First-principles data

compound & space group & functional & electronic mean free path ℓ at T = 300 K calculated with r²SCAN [nm] \\
\hline
cubic CNb & - & phonons alone in r2SCAN, at 300 K & 3.2 \\
N$_3$YZr$_2$ & No. 164 & phonons alone in r2SCAN, at 300 K & 6.5 \\